RbPbP (P6$_{3}$mc); DFT-LDA; computed min. direct gap 0.809 eV
Hf$_{2}$TiS$_{4}$Se$_{2}$ (Cm); HSE06+D3(BJ); computed min. direct gap 1.012 eV
LaAsO4 (I41/a), on the lattice of LaSbO4; r²SCAN; computed min. direct gap 4.470 eV
Cu4Sc4Se7S (Imm2); GGA-PBEsol; computed min. direct gap 1.365 eV